formula	space group	functional	remark	vL (polycrystal) [km/s]	transverse sound velocity vt of the polycrystalline aggregate [km/s]	Debye temperature from elastic constants [K]
Ba2MgSe3	Immm	DFT-PBEsol	-	3.775	2.021	215.8
TiNbPd4	Pmmm	DFT-PBEsol	-	5.362	2.620	355.2
LaSbSeY	P2/m	DFT-HSE06	-	4.389	2.500	268.7
P4SeTa4Te3	C2	DFT-PBEsol	doubtful: it relaxed to a cell whose proportions differ from the given one's by over 8%	4.779	2.763	344.6